Calculated properties

Calculations on Y2ScInN4 [P2/m] (-2.4% biaxial strain in the (001) plane) with DFT-PBEsol yield a calculated minimum direct band gap of 0.595 eV.
Calculations on ordered Ge0.75Si0.25O2 [C2/m] with GW (G0W0 from PBE) yield a calculated minimum direct band gap of 4.707 eV.
Calculations on Ba2CaTi3O9 [P-3m1] (on the lattice of Ba2SrTi3O9) with hybrid DFT (HSE06) yield a calculated minimum direct band gap of 3.428 eV.
Calculations on Mg5Zn2O7 [C2/m] with DFT-PBEsol yield a calculated minimum direct band gap of 3.356 eV.
With DFT-PBE, we obtain for yttrium orthoaluminate [R32] (-1% uniaxial strain along [0001]) a calculated minimum direct band gap of 4.284 eV.
Measurements on unstrained TiO2 (anatase, I41/amd) find a smallest direct gap of 3.5 eV. Calculations on titania [Fd-3m] (-0.75% biaxial strain in the (110) plane) with PBE0 yield a calculated minimum direct band gap of 5.697 eV.
With DFT-PBE, we obtain for rubidium tetrachloropalladate [P4/mmm] (+2.4% biaxial strain in the (001) plane, other dimensions held) a calculated minimum direct band gap of 1.573 eV.
Calculations on RbCaBr2I [Pmma] (-1.2% uniaxial strain along [001]) with DFT-PBE yield a calculated minimum direct band gap of 3.580 eV.